Relaxed structures from a DFT study of these cases:
- a layer of atomic O on the stepped Ru(10-15) surface; 4.9 O atoms/nm²
- subsurface interstitial O under the stepped Ru(10-15) surface
- inward diffusion of O at the stepped Ru(10-15) surface
- outward diffusion of O at the stepped Ru(10-15) surface
- the transition state for diffusion of O into the stepped Ru(10-15) surface

They can include metastable forms, forms that only their symmetry keeps from distorting, and reference structures, such as a clean host or a free molecule. Many lattices were held, and may come from another functional. Learned potentials proposed many of the starting structures, and made any amorphous part.

A slab (5 O and 78 Ru atoms), relaxed in rev-vdW-DF2 with the first 21 atoms held:
83
Lattice="12.5576 0 0 -0.8766 8.0795 0 0 0 23.3" pbc="T T F"
Ru 1.042 0.113 5.5
Ru 0.75 2.806 5.5
Ru 0.458 5.499 5.5
Ru 6.737 2.093 5.634
Ru 6.444 4.787 5.634
Ru 6.152 7.48 5.634
Ru 11.262 1.222 6.303
Ru 10.97 3.915 6.303
Ru 10.678 6.608 6.303
Ru 4.691 0.509 6.437
Ru 4.399 3.202 6.437
Ru 4.107 5.895 6.437
Ru 8.925 2.331 7.106
Ru 8.632 5.024 7.106
Ru 8.34 7.717 7.106
Ru 2.354 1.618 7.24
Ru 2.061 4.311 7.24
Ru 1.769 7.004 7.24
Ru 6.879 0.746 7.909
Ru 6.587 3.439 7.909
Ru 6.295 6.133 7.909
Ru 0.288 0.034 7.948
Ru -0.294 5.411 7.946
Ru -0.002 2.724 7.952
Ru 4.531 1.855 8.66
Ru 4.244 4.55 8.663
Ru 3.95 7.237 8.664
Ru 10.519 1.142 8.79
Ru 10.227 3.835 8.791
Ru 9.928 6.528 8.791
Ru 2.486 0.269 9.488
Ru 2.187 2.962 9.494
Ru 1.905 5.655 9.496
Ru 8.193 2.252 9.628
Ru 7.902 4.943 9.616
Ru 7.611 7.639 9.615
Ru 0.137 1.377 10.243
Ru -0.155 4.066 10.246
Ru -0.45 6.763 10.207
Ru 6.122 0.67 10.403
Ru 5.836 3.349 10.405
Ru 5.552 6.05 10.437
Ru 10.373 2.486 11.097
Ru 10.08 5.182 11.122
Ru 9.789 7.873 11.123
Ru 3.792 1.775 11.21
Ru 3.506 4.465 11.223
Ru 3.223 7.155 11.226
Ru 8.338 0.896 11.909
Ru 8.048 3.605 11.911
Ru 7.74 6.288 11.875
Ru 1.747 0.191 12.02
Ru 1.458 2.882 12.043
Ru 1.163 5.566 12.018
Ru 5.984 2.009 12.717
Ru 5.726 4.719 12.694
Ru 5.438 7.387 12.694
Ru 11.978 1.282 12.821
Ru 11.68 4.006 12.819
Ru 11.439 6.69 12.815
Ru 3.916 0.446 13.47
Ru 3.618 3.101 13.487
Ru 3.339 5.797 13.531
Ru 9.622 2.405 13.669
Ru 9.374 5.066 13.678
Ru 9.075 7.831 13.677
Ru 1.074 6.926 14.188
Ru 7.578 0.876 14.347
Ru 1.677 1.515 14.259
Ru 7.295 3.459 14.348
Ru 1.361 4.253 14.259
Ru 6.903 6.196 14.442
Ru 11.826 2.644 15.032
Ru 11.6 5.416 15.02
Ru 11.322 7.963 15.02
O 8.764 6.399 15.077
Ru 5.281 1.934 15.244
Ru 4.996 4.692 15.16
Ru 4.712 7.253 15.157
O 0.572 1.367 15.921
O 0.263 4.163 15.932
O 5.207 0.42 16.464
O 4.914 3.396 16.474

A slab (5 O and 78 Ru atoms), relaxed in rev-vdW-DF2 with the first 21 atoms held:
83
Lattice="12.5576 0 0 -0.8766 8.0795 0 0 0 23.3" pbc="T T F"
Ru 1.042 0.113 5.5
Ru 0.75 2.806 5.5
Ru 0.458 5.499 5.5
Ru 6.737 2.093 5.634
Ru 6.444 4.787 5.634
Ru 6.152 7.48 5.634
Ru 11.262 1.222 6.303
Ru 10.97 3.915 6.303
Ru 10.678 6.608 6.303
Ru 4.691 0.509 6.437
Ru 4.399 3.202 6.437
Ru 4.107 5.895 6.437
Ru 8.925 2.331 7.106
Ru 8.632 5.024 7.106
Ru 8.34 7.717 7.106
Ru 2.354 1.618 7.24
Ru 2.061 4.311 7.24
Ru 1.769 7.004 7.24
Ru 6.879 0.746 7.909
Ru 6.587 3.439 7.909
Ru 6.295 6.133 7.909
Ru 0.29 0.026 7.946
Ru -0.003 2.723 7.949
Ru -0.294 5.419 7.954
Ru 4.536 1.849 8.664
Ru 4.239 4.548 8.659
Ru 3.952 7.244 8.665
Ru 10.515 1.143 8.784
Ru 10.229 3.834 8.801
Ru 9.94 6.529 8.79
Ru 2.488 0.268 9.499
Ru 2.196 2.96 9.483
Ru 1.899 5.656 9.489
Ru 8.198 2.255 9.619
Ru 7.902 4.943 9.626
Ru 7.609 7.641 9.619
Ru 0.14 1.372 10.224
Ru -0.152 4.072 10.24
Ru -0.443 6.761 10.257
Ru 6.138 0.664 10.437
Ru 5.831 3.364 10.406
Ru 5.541 6.042 10.407
Ru 10.381 2.489 11.134
Ru 10.081 5.18 11.096
Ru 9.769 7.872 11.104
Ru 3.802 1.765 11.225
Ru 3.501 4.467 11.208
Ru 3.211 7.158 11.224
Ru 8.322 0.902 11.878
Ru 8.05 3.591 11.93
Ru 7.745 6.299 11.902
Ru 1.747 0.175 12.035
Ru 1.452 2.87 12.008
Ru 1.165 5.585 12.03
Ru 6.019 1.999 12.699
Ru 5.691 4.7 12.721
Ru 5.425 7.415 12.701
Ru 12.006 1.291 12.798
Ru 11.691 3.987 12.835
Ru 11.378 6.699 12.811
Ru 3.918 0.407 13.535
Ru 3.623 3.128 13.467
Ru 3.323 5.797 13.486
Ru 9.336 5.115 13.644
Ru 9.667 2.453 13.661
Ru 9.093 7.762 13.67
Ru 1.596 1.589 14.214
Ru 1.36 4.172 14.187
Ru 7.002 6.152 14.347
Ru 1.037 6.897 14.268
Ru 7.494 0.814 14.447
Ru 7.278 3.57 14.354
Ru 12.182 0.016 15.026
O 9.369 1.026 15.058
Ru 11.953 2.626 15.091
Ru 11.502 5.234 15.133
Ru 5.296 1.866 15.156
Ru 4.984 4.627 15.246
Ru 4.704 7.387 15.163
O -0.088 6.778 15.915
O 11.409 3.825 16.434
O 4.9 3.11 16.462
O 4.613 6.087 16.473

A slab (5 O and 78 Ru atoms), relaxed in rev-vdW-DF2 with the first 21 atoms held:
83
Lattice="12.5576 0 0 -0.8766 8.0795 0 0 0 23.3" pbc="T T F"
Ru 1.042 0.113 5.5
Ru 0.75 2.806 5.5
Ru 0.458 5.499 5.5
Ru 6.737 2.093 5.634
Ru 6.444 4.787 5.634
Ru 6.152 7.48 5.634
Ru 11.262 1.222 6.303
Ru 10.97 3.915 6.303
Ru 10.678 6.608 6.303
Ru 4.691 0.509 6.437
Ru 4.399 3.202 6.437
Ru 4.107 5.895 6.437
Ru 8.925 2.331 7.106
Ru 8.632 5.024 7.106
Ru 8.34 7.717 7.106
Ru 2.354 1.618 7.24
Ru 2.061 4.311 7.24
Ru 1.769 7.004 7.24
Ru 6.879 0.746 7.909
Ru 6.587 3.439 7.909
Ru 6.295 6.133 7.909
Ru 0.29 0.028 7.946
Ru -0.005 2.727 7.949
Ru -0.294 5.415 7.954
Ru 4.535 1.852 8.666
Ru 4.241 4.548 8.661
Ru 3.951 7.242 8.663
Ru 10.514 1.141 8.785
Ru 10.232 3.837 8.789
Ru 9.936 6.53 8.802
Ru 2.491 0.271 9.491
Ru 2.192 2.961 9.489
Ru 1.898 5.656 9.488
Ru 8.195 2.25 9.618
Ru 7.902 4.947 9.626
Ru 7.613 7.634 9.619
Ru 0.138 1.383 10.222
Ru -0.443 6.76 10.241
Ru -0.151 4.071 10.256
Ru 6.135 0.662 10.438
Ru 5.827 3.367 10.404
Ru 5.544 6.043 10.41
Ru 10.355 2.489 11.103
Ru 10.081 5.179 11.097
Ru 9.795 7.876 11.133
Ru 3.801 1.773 11.227
Ru 3.497 4.47 11.21
Ru 3.214 7.162 11.221
Ru 8.322 0.9 11.875
Ru 8.035 3.587 11.902
Ru 7.76 6.298 11.932
Ru 1.741 0.191 12.005
Ru 1.457 2.887 12.034
Ru 1.166 5.568 12.03
Ru 6.022 2.002 12.694
Ru 5.684 4.7 12.728
Ru 5.433 7.415 12.699
Ru 12.002 1.316 12.794
Ru 11.676 3.976 12.812
Ru 11.394 6.691 12.831
Ru 3.919 0.424 13.531
Ru 3.619 3.146 13.472
Ru 3.326 5.794 13.485
Ru 9.342 5.086 13.643
Ru 9.671 2.445 13.669
Ru 9.091 7.756 13.662
Ru 1.604 1.477 14.213
Ru 1.047 6.979 14.191
Ru 7.286 3.569 14.348
Ru 1.34 4.248 14.264
Ru 7.496 0.81 14.445
Ru 6.997 6.151 14.355
Ru 11.904 2.595 15.022
O 9.372 1.008 15.06
Ru 11.487 5.429 15.129
Ru 11.362 8.074 15.09
Ru 5.299 1.866 15.154
Ru 4.983 4.627 15.249
Ru 4.701 7.389 15.162
O 0.213 4.127 15.907
O 11.129 6.789 16.441
O 4.915 3.112 16.462
O 4.604 6.092 16.472

A slab (5 O and 78 Ru atoms), relaxed in rev-vdW-DF2 with the first 21 atoms held:
83
Lattice="12.5576 0 0 -0.8766 8.0795 0 0 0 23.3" pbc="T T F"
Ru 1.042 0.113 5.5
Ru 0.75 2.806 5.5
Ru 0.458 5.499 5.5
Ru 6.737 2.093 5.634
Ru 6.444 4.787 5.634
Ru 6.152 7.48 5.634
Ru 11.262 1.222 6.303
Ru 10.97 3.915 6.303
Ru 10.678 6.608 6.303
Ru 4.691 0.509 6.437
Ru 4.399 3.202 6.437
Ru 4.107 5.895 6.437
Ru 8.925 2.331 7.106
Ru 8.632 5.024 7.106
Ru 8.34 7.717 7.106
Ru 2.354 1.618 7.24
Ru 2.061 4.311 7.24
Ru 1.769 7.004 7.24
Ru 6.879 0.746 7.909
Ru 6.587 3.439 7.909
Ru 6.295 6.133 7.909
Ru 0.292 0.03 7.945
Ru 0.001 2.724 7.945
Ru -0.292 5.416 7.942
Ru 4.534 1.854 8.663
Ru 4.242 4.548 8.661
Ru 3.95 7.239 8.662
Ru 10.517 1.144 8.788
Ru 10.226 3.835 8.789
Ru 9.935 6.529 8.788
Ru 2.487 0.268 9.496
Ru 2.194 2.963 9.496
Ru 1.905 5.656 9.504
Ru 8.196 2.252 9.618
Ru 7.903 4.945 9.617
Ru 7.612 7.639 9.616
Ru 0.136 1.376 10.217
Ru -0.155 4.069 10.218
Ru -0.449 6.763 10.216
Ru 6.129 0.671 10.42
Ru 5.838 3.351 10.42
Ru 5.552 6.051 10.43
Ru 10.387 2.49 11.106
Ru 10.09 5.181 11.105
Ru 9.798 7.879 11.106
Ru 3.797 1.773 11.225
Ru 3.504 4.47 11.232
Ru 3.212 7.156 11.232
Ru 8.334 0.906 11.899
Ru 8.043 3.597 11.9
Ru 7.753 6.291 11.892
Ru 1.743 0.184 12.044
Ru 1.451 2.883 12.043
Ru 1.158 5.575 12.043
Ru 5.996 2.013 12.729
Ru 5.732 4.722 12.681
Ru 5.442 7.389 12.681
Ru 11.994 1.301 12.805
Ru 11.698 3.998 12.805
Ru 11.409 6.689 12.804
Ru 3.908 0.436 13.494
Ru 3.62 3.104 13.494
Ru 9.311 5.1 13.648
Ru 3.331 5.81 13.554
Ru 9.021 7.788 13.647
Ru 9.601 2.404 13.659
Ru 7.615 0.844 14.348
Ru 1.681 1.545 14.261
Ru 7.327 3.501 14.348
Ru 1.374 4.232 14.264
Ru 1.087 6.933 14.266
Ru 6.989 6.208 14.375
Ru 11.785 2.644 15.003
Ru 11.494 5.336 15.005
Ru 11.203 8.028 15.004
Ru 5.015 4.706 15.153
Ru 4.737 7.25 15.154
Ru 5.3 1.936 15.25
O 0.528 1.423 15.889
O 0.231 4.112 15.898
O -0.06 6.807 15.897
O 5.233 0.422 16.456
O 4.912 3.403 16.454

A slab (5 O and 78 Ru atoms), relaxed in rev-vdW-DF2 with the first 21 atoms held:
83
Lattice="12.5576 0 0 -0.8766 8.0795 0 0 0 23.3" pbc="T T F"
Ru 1.042 0.113 5.5
Ru 0.75 2.806 5.5
Ru 0.458 5.499 5.5
Ru 6.737 2.093 5.634
Ru 6.444 4.787 5.634
Ru 6.152 7.48 5.634
Ru 11.262 1.222 6.303
Ru 10.97 3.915 6.303
Ru 10.678 6.608 6.303
Ru 4.691 0.509 6.437
Ru 4.399 3.202 6.437
Ru 4.107 5.895 6.437
Ru 8.925 2.331 7.106
Ru 8.632 5.024 7.106
Ru 8.34 7.717 7.106
Ru 2.354 1.618 7.24
Ru 2.061 4.311 7.24
Ru 1.769 7.004 7.24
Ru 6.879 0.746 7.909
Ru 6.587 3.439 7.909
Ru 6.295 6.133 7.909
Ru 0.29 0.031 7.949
Ru -0.293 5.415 7.946
Ru 0.001 2.724 7.951
Ru 4.534 1.856 8.662
Ru 4.242 4.547 8.663
Ru 3.951 7.239 8.661
Ru 10.521 1.144 8.785
Ru 10.229 3.834 8.787
Ru 9.937 6.529 8.797
Ru 2.487 0.269 9.492
Ru 2.193 2.963 9.495
Ru 1.904 5.656 9.498
Ru 8.192 2.252 9.621
Ru 7.902 4.944 9.618
Ru 7.611 7.639 9.618
Ru 0.137 1.378 10.24
Ru -0.154 4.066 10.241
Ru -0.45 6.763 10.221
Ru 6.131 0.672 10.415
Ru 5.843 3.35 10.415
Ru 5.55 6.05 10.43
Ru 10.38 2.488 11.101
Ru 10.087 5.178 11.092
Ru 9.795 7.88 11.093
Ru 3.795 1.772 11.215
Ru 3.5 4.47 11.223
Ru 3.217 7.156 11.225
Ru 8.347 0.903 11.917
Ru 8.053 3.599 11.917
Ru 7.735 6.289 11.894
Ru 1.749 0.188 12.031
Ru 1.16 5.57 12.029
Ru 1.445 2.881 12.054
Ru 5.996 2.013 12.723
Ru 5.726 4.716 12.678
Ru 5.437 7.391 12.68
Ru 11.99 1.285 12.817
Ru 11.691 4.009 12.817
Ru 11.404 6.688 12.821
Ru 3.914 0.438 13.482
Ru 3.624 3.101 13.485
Ru 3.333 5.813 13.545
Ru 9.313 5.099 13.62
Ru 9.021 7.783 13.625
Ru 9.607 2.403 13.673
Ru 1.04 6.925 14.202
Ru 1.712 1.52 14.25
Ru 1.401 4.258 14.252
Ru 7.6 0.85 14.351
Ru 7.311 3.491 14.351
Ru 6.938 6.201 14.377
Ru 11.824 2.646 14.997
Ru 11.5 5.361 15.069
Ru 11.214 8.005 15.067
Ru 5.298 1.937 15.245
Ru 5.001 4.699 15.153
Ru 4.722 7.255 15.156
O 9.955 6.535 15.404
O 0.577 1.354 15.871
O 0.263 4.185 15.877
O 5.226 0.424 16.461
O 4.92 3.401 16.462

A slab (5 O and 78 Ru atoms), relaxed in rev-vdW-DF2 with the first 21 atoms held:
83
Lattice="12.5576 0 0 -0.8766 8.0795 0 0 0 23.3" pbc="T T F"
Ru 1.042 0.113 5.5
Ru 0.75 2.806 5.5
Ru 0.458 5.499 5.5
Ru 6.737 2.093 5.634
Ru 6.444 4.787 5.634
Ru 6.152 7.48 5.634
Ru 11.262 1.222 6.303
Ru 10.97 3.915 6.303
Ru 10.678 6.608 6.303
Ru 4.691 0.509 6.437
Ru 4.399 3.202 6.437
Ru 4.107 5.895 6.437
Ru 8.925 2.331 7.106
Ru 8.632 5.024 7.106
Ru 8.34 7.717 7.106
Ru 2.354 1.618 7.24
Ru 2.061 4.311 7.24
Ru 1.769 7.004 7.24
Ru 6.879 0.746 7.909
Ru 6.587 3.439 7.909
Ru 6.295 6.133 7.909
Ru 0.292 0.032 7.946
Ru 0.002 2.724 7.946
Ru -0.291 5.415 7.943
Ru 4.535 1.855 8.666
Ru 4.244 4.549 8.663
Ru 3.952 7.238 8.662
Ru 10.521 1.142 8.783
Ru 10.228 3.837 8.784
Ru 9.936 6.529 8.801
Ru 2.49 0.269 9.494
Ru 2.194 2.962 9.496
Ru 1.909 5.654 9.502
Ru 8.195 2.252 9.624
Ru 7.906 4.947 9.619
Ru 7.615 7.635 9.618
Ru 0.144 1.381 10.229
Ru -0.148 4.067 10.228
Ru -0.444 6.763 10.211
Ru 6.126 0.668 10.421
Ru 5.837 3.353 10.419
Ru 5.555 6.052 10.438
Ru 10.366 2.487 11.083
Ru 10.092 5.181 11.106
Ru 9.801 7.877 11.106
Ru 3.796 1.774 11.227
Ru 3.503 4.466 11.235
Ru 3.214 7.155 11.232
Ru 8.328 0.906 11.89
Ru 8.037 3.594 11.891
Ru 7.76 6.292 11.919
Ru 1.739 0.19 12.033
Ru 1.153 5.567 12.03
Ru 1.455 2.884 12.052
Ru 5.997 2.016 12.732
Ru 5.729 4.718 12.686
Ru 5.438 7.389 12.687
Ru 11.977 1.309 12.779
Ru 11.685 3.981 12.779
Ru 11.417 6.688 12.817
Ru 3.907 0.439 13.493
Ru 3.609 3.099 13.498
Ru 9.349 5.089 13.625
Ru 3.33 5.804 13.557
Ru 9.054 7.807 13.624
Ru 9.628 2.407 13.664
Ru 1.061 6.926 14.202
Ru 7.624 0.844 14.345
Ru 1.641 1.498 14.273
Ru 7.336 3.503 14.346
Ru 1.324 4.265 14.279
Ru 6.98 6.208 14.384
Ru 11.793 2.641 15.019
Ru 11.489 5.407 15.081
Ru 11.194 7.934 15.083
Ru 5.305 1.938 15.247
Ru 5.016 4.709 15.154
Ru 4.739 7.253 15.159
O 0.508 1.377 15.901
O 0.214 4.128 15.924
O 5.233 0.427 16.456
O 4.926 3.404 16.454
O 11.137 6.649 16.487

A slab (5 O and 78 Ru atoms), relaxed in rev-vdW-DF2 with the first 21 atoms held:
83
Lattice="12.5576 0 0 -0.8766 8.0795 0 0 0 23.3" pbc="T T F"
Ru 1.042 0.113 5.5
Ru 0.75 2.806 5.5
Ru 0.458 5.499 5.5
Ru 6.737 2.093 5.634
Ru 6.444 4.787 5.634
Ru 6.152 7.48 5.634
Ru 11.262 1.222 6.303
Ru 10.97 3.915 6.303
Ru 10.678 6.608 6.303
Ru 4.691 0.509 6.437
Ru 4.399 3.202 6.437
Ru 4.107 5.895 6.437
Ru 8.925 2.331 7.106
Ru 8.632 5.024 7.106
Ru 8.34 7.717 7.106
Ru 2.354 1.618 7.24
Ru 2.061 4.311 7.24
Ru 1.769 7.004 7.24
Ru 6.879 0.746 7.909
Ru 6.587 3.439 7.909
Ru 6.295 6.133 7.909
Ru 0.296 0.015 7.934
Ru -0.009 2.724 7.946
Ru -0.292 5.435 7.934
Ru 4.54 1.846 8.681
Ru 4.244 4.558 8.676
Ru 3.951 7.24 8.683
Ru 10.479 1.134 8.792
Ru 10.185 3.834 8.793
Ru 9.933 6.527 8.802
Ru 2.331 2.978 9.372
Ru 2.502 0.267 9.529
Ru 1.919 5.659 9.535
Ru 8.19 2.251 9.627
Ru 7.892 4.949 9.631
Ru 7.598 7.633 9.631
Ru 0.024 1.212 10.204
Ru -0.302 4.211 10.204
Ru -0.407 6.77 10.232
Ru 6.124 0.67 10.444
Ru 5.83 3.351 10.45
Ru 5.543 6.047 10.455
O 0.948 2.83 10.683
Ru 10.373 2.488 11.135
Ru 10.061 5.169 11.14
Ru 9.768 7.882 11.141
Ru 3.809 1.782 11.301
Ru 3.513 4.458 11.309
Ru 3.217 7.154 11.288
Ru 8.333 0.902 11.915
Ru 8.035 3.595 11.916
Ru 7.737 6.292 11.927
Ru 1.753 0.186 12.112
Ru 1.166 5.575 12.111
Ru 1.568 2.892 12.475
Ru 5.727 4.723 12.727
Ru 5.437 7.388 12.719
Ru 5.995 2.01 12.782
Ru 11.421 6.691 12.833
Ru 11.987 1.293 12.869
Ru 11.69 3.999 12.871
Ru 3.921 0.434 13.563
Ru 3.724 3.116 13.629
Ru 3.336 5.811 13.629
Ru 9.623 2.405 13.687
Ru 9.32 5.107 13.666
Ru 9.035 7.782 13.672
Ru 1.024 6.921 14.276
Ru 7.637 0.836 14.375
Ru 7.344 3.503 14.381
Ru 7.002 6.219 14.406
Ru 1.652 1.439 14.466
Ru 1.321 4.325 14.467
Ru 11.763 2.634 15.094
Ru 11.465 5.427 15.06
Ru 11.198 7.931 15.061
Ru 5.064 4.713 15.227
Ru 4.77 7.252 15.214
Ru 5.363 1.933 15.324
O 0.43 1.312 16.037
O 0.104 4.189 16.041
O 5.275 0.414 16.526
O 5.029 3.413 16.538

A slab (5 O and 78 Ru atoms), relaxed in rev-vdW-DF2 with the first 21 atoms held:
83
Lattice="12.5576 0 0 -0.8766 8.0795 0 0 0 23.3" pbc="T T F"
Ru 1.042 0.113 5.5
Ru 0.75 2.806 5.5
Ru 0.458 5.499 5.5
Ru 6.737 2.093 5.634
Ru 6.444 4.787 5.634
Ru 6.152 7.48 5.634
Ru 11.262 1.222 6.303
Ru 10.97 3.915 6.303
Ru 10.678 6.608 6.303
Ru 4.691 0.509 6.437
Ru 4.399 3.202 6.437
Ru 4.107 5.895 6.437
Ru 8.925 2.331 7.106
Ru 8.632 5.024 7.106
Ru 8.34 7.717 7.106
Ru 2.354 1.618 7.24
Ru 2.061 4.311 7.24
Ru 1.769 7.004 7.24
Ru 6.879 0.746 7.909
Ru 6.587 3.439 7.909
Ru 6.295 6.133 7.909
Ru 0.299 0.032 7.948
Ru -0.285 5.415 7.947
Ru 0 2.724 7.968
Ru 9.835 6.518 8.573
Ru 4.548 1.865 8.674
Ru 4.262 4.545 8.671
Ru 3.965 7.24 8.673
Ru 10.512 1.156 8.817
Ru 10.223 3.819 8.817
Ru 2.514 0.288 9.504
Ru 2.201 2.963 9.512
Ru 1.935 5.64 9.517
Ru 8.209 2.254 9.645
Ru 7.904 4.94 9.637
Ru 7.609 7.645 9.636
Ru 0.149 1.383 10.273
Ru -0.141 4.064 10.274
O 10.459 6.588 10.348
Ru -0.191 6.791 10.309
Ru 6.134 0.673 10.441
Ru 5.854 3.351 10.445
Ru 5.566 6.051 10.455
Ru 10.417 2.491 11.147
Ru 3.812 1.78 11.244
Ru 3.524 4.465 11.254
Ru 10.06 5.007 11.343
Ru 3.237 7.156 11.264
Ru 9.729 8.04 11.347
Ru 8.305 0.904 11.954
Ru 8.017 3.594 11.955
Ru 7.766 6.293 11.973
Ru 1.785 0.22 12.089
Ru 1.466 2.885 12.099
Ru 1.209 5.547 12.088
Ru 5.733 4.72 12.716
Ru 5.446 7.39 12.717
Ru 5.978 2.01 12.779
Ru 12.023 1.337 12.914
Ru 11.733 3.961 12.912
Ru 11.439 6.689 12.892
Ru 3.931 0.444 13.518
Ru 3.626 3.106 13.532
Ru 3.346 5.804 13.59
Ru 9.625 2.407 13.754
Ru 9.309 5.094 13.784
Ru 9.017 7.792 13.785
Ru 1.691 1.519 14.34
Ru 1.379 4.254 14.344
Ru 1.068 6.929 14.257
Ru 7.591 0.851 14.411
Ru 7.305 3.488 14.408
Ru 6.974 6.205 14.436
Ru 11.807 2.642 15.128
Ru 11.52 5.42 15.074
Ru 11.248 7.946 15.074
Ru 5.005 4.702 15.198
Ru 4.732 7.253 15.199
Ru 5.285 1.938 15.3
O 0.538 1.328 15.977
O 0.218 4.199 15.985
O 5.205 0.416 16.502
O 4.902 3.406 16.509

A slab (5 O and 78 Ru atoms), relaxed in rev-vdW-DF2 with the first 21 atoms held:
83
Lattice="12.5576 0 0 -0.8766 8.0795 0 0 0 23.3" pbc="T T F"
Ru 1.042 0.113 5.5
Ru 0.75 2.806 5.5
Ru 0.458 5.499 5.5
Ru 6.737 2.093 5.634
Ru 6.444 4.787 5.634
Ru 6.152 7.48 5.634
Ru 11.262 1.222 6.303
Ru 10.97 3.915 6.303
Ru 10.678 6.608 6.303
Ru 4.691 0.509 6.437
Ru 4.399 3.202 6.437
Ru 4.107 5.895 6.437
Ru 8.925 2.331 7.106
Ru 8.632 5.024 7.106
Ru 8.34 7.717 7.106
Ru 2.354 1.618 7.24
Ru 2.061 4.311 7.24
Ru 1.769 7.004 7.24
Ru 6.879 0.746 7.909
Ru 6.587 3.439 7.909
Ru 6.295 6.133 7.909
Ru 0.282 0.032 7.95
Ru -0.294 5.41 7.949
Ru -0.003 2.725 7.955
Ru 4.551 1.939 8.614
Ru 3.984 7.162 8.613
Ru 4.248 4.549 8.682
Ru 10.524 1.144 8.794
Ru 10.236 3.841 8.791
Ru 9.941 6.525 8.805
Ru 2.363 0.258 9.507
Ru 2.166 2.985 9.504
Ru 1.887 5.631 9.506
Ru 8.2 2.253 9.632
Ru 7.907 4.948 9.624
Ru 7.614 7.642 9.626
O 4.373 0.472 10.15
Ru 0.136 1.376 10.248
Ru -0.45 6.767 10.221
Ru -0.167 4.064 10.264
Ru 6.343 0.694 10.442
Ru 5.857 3.381 10.457
Ru 5.574 6.025 10.469
Ru 10.372 2.494 11.115
Ru 10.073 5.176 11.113
Ru 9.788 7.877 11.117
Ru 3.472 4.464 11.273
Ru 3.711 1.918 11.375
Ru 3.164 7 11.384
Ru 8.357 0.911 11.94
Ru 8.04 3.601 11.926
Ru 7.759 6.288 11.931
Ru 1.712 0.194 12.101
Ru 1.439 2.884 12.094
Ru 1.145 5.562 12.067
Ru 5.72 4.717 12.729
Ru 5.439 7.392 12.73
Ru 11.971 1.302 12.829
Ru 5.99 2.015 12.774
Ru 11.655 3.994 12.838
Ru 11.399 6.681 12.821
Ru 3.896 0.44 13.571
Ru 3.584 3.102 13.61
Ru 9.614 2.419 13.698
Ru 9.316 5.107 13.665
Ru 3.32 5.816 13.652
Ru 9.028 7.777 13.677
Ru 1.633 1.511 14.328
Ru 1.307 4.257 14.324
Ru 1.005 6.917 14.251
Ru 7.632 0.843 14.379
Ru 7.328 3.505 14.378
Ru 6.993 6.212 14.398
Ru 11.476 5.424 15.038
Ru 11.203 7.943 15.025
Ru 11.764 2.639 15.056
Ru 5.047 4.715 15.215
Ru 4.755 7.253 15.213
Ru 5.322 1.949 15.302
O 0.471 1.326 15.946
O 0.157 4.19 15.956
O 5.299 0.442 16.513
O 5.003 3.419 16.527

A slab (5 O and 78 Ru atoms), relaxed in rev-vdW-DF2 with the first 21 atoms held:
83
Lattice="12.5576 0 0 -0.8766 8.0795 0 0 0 23.3" pbc="T T F"
Ru 1.042 0.113 5.5
Ru 0.75 2.806 5.5
Ru 0.458 5.499 5.5
Ru 6.737 2.093 5.634
Ru 6.444 4.787 5.634
Ru 6.152 7.48 5.634
Ru 11.262 1.222 6.303
Ru 10.97 3.915 6.303
Ru 10.678 6.608 6.303
Ru 4.691 0.509 6.437
Ru 4.399 3.202 6.437
Ru 4.107 5.895 6.437
Ru 8.925 2.331 7.106
Ru 8.632 5.024 7.106
Ru 8.34 7.717 7.106
Ru 2.354 1.618 7.24
Ru 2.061 4.311 7.24
Ru 1.769 7.004 7.24
Ru 6.879 0.746 7.909
Ru 6.587 3.439 7.909
Ru 6.295 6.133 7.909
Ru 0.288 0.031 7.953
Ru -0.008 2.723 7.952
Ru -0.295 5.414 7.951
Ru 4.573 1.768 8.613
Ru 4.263 4.64 8.61
Ru 3.956 7.241 8.683
Ru 10.525 1.139 8.791
Ru 10.23 3.835 8.797
Ru 9.939 6.533 8.806
Ru 2.467 0.243 9.501
Ru 2.056 2.948 9.521
Ru 1.878 5.677 9.506
Ru 8.198 2.254 9.631
Ru 7.904 4.94 9.628
Ru 7.614 7.638 9.623
O 4.063 3.173 10.108
Ru 0.131 1.382 10.249
Ru -0.464 6.762 10.232
Ru -0.158 4.061 10.251
Ru 6.043 3.373 10.446
Ru 6.152 0.646 10.458
Ru 5.565 6.084 10.472
Ru 10.372 2.485 11.118
Ru 10.073 5.186 11.119
Ru 9.779 7.871 11.117
Ru 3.187 7.156 11.275
Ru 3.748 1.63 11.366
Ru 3.419 4.606 11.377
Ru 8.329 0.903 11.925
Ru 8.065 3.595 11.94
Ru 7.753 6.295 11.931
Ru 1.735 0.189 12.073
Ru 1.407 2.879 12.127
Ru 1.142 5.571 12.068
Ru 5.724 4.721 12.73
Ru 5.43 7.393 12.731
Ru 11.967 1.284 12.828
Ru 5.989 2.009 12.777
Ru 11.672 4.004 12.827
Ru 11.381 6.687 12.836
Ru 3.888 0.443 13.597
Ru 3.588 3.101 13.581
Ru 3.32 5.793 13.649
Ru 9.614 2.393 13.698
Ru 9.309 5.112 13.682
Ru 9.021 7.783 13.667
Ru 0.997 6.92 14.248
Ru 1.633 1.502 14.325
Ru 1.325 4.263 14.33
Ru 7.62 0.843 14.379
Ru 7.339 3.506 14.378
Ru 6.987 6.205 14.402
Ru 11.762 2.641 15.04
Ru 11.474 5.417 15.036
Ru 11.195 7.933 15.039
Ru 5.027 4.711 15.213
Ru 4.764 7.25 15.214
Ru 5.315 1.94 15.302
O 0.466 1.328 15.937
O 0.156 4.181 15.95
O 5.293 0.427 16.518
O 4.983 3.404 16.517
